DFT results

CdSnSiO$_5$ (C2/c), -2.4% axial strain in the [001] direction by DFT-r2SCAN -> mean transverse strain 0.295 %
NbCrN (P4/nmm), +1% uniaxial strain along [001] by DFT-r2SCAN -> mean transverse strain -0.165 %
W-Pt compound WPt$_5$ (P$\bar{6}$2m), +2% axial strain in the [1$\bar{1}$00] direction by DFT-r2SCAN -> mean transverse strain -0.682 %
RbMgH$_2$F (P4/mmm), +1.5% axial strain in the [110] direction by DFT-r2SCAN -> mean transverse strain -0.171 %
AlSCl (P3m1), +0.5% uniaxial strain along [1-100] by HSE06+D3 -> mean transverse strain -0.150 %
Zn$_3$S$_2$Te (I$\bar{4}$m2), -1.5% axial strain in the [001] direction by DFT-r2SCAN -> mean transverse strain 0.528 %
Sr$_2$MnO$_2$Cl$_2$ (I4/mmm), +0.8% axial strain in the [001] direction by DFT-r2SCAN -> mean transverse strain -0.114 %
1T-titanium disulfide, +2% axial strain in the [11$\bar{2}$0] direction by r²SCAN+D3(BJ) -> mean transverse strain -0.380 %
CaCo2Si2 (I4/mmm), +3% uniaxial strain along [110] by DFT-r2SCAN -> mean transverse strain -0.638 %
MgMoN$_2$ (magnesium molybdenum nitride) (P6$_3$/mmc), -0.8% axial strain in the [11$\bar{2}$0] direction by DFT-r2SCAN -> mean transverse strain 0.159 %
4H-zinc sulphide (P6$_3$mc), +1.6% axial strain in the [0001] direction by DFT-r2SCAN -> mean transverse strain -0.382 %
La6InAgZn4 (I4/mmm), +1.2% uniaxial strain along [001] by DFT-r2SCAN -> mean transverse strain -0.464 %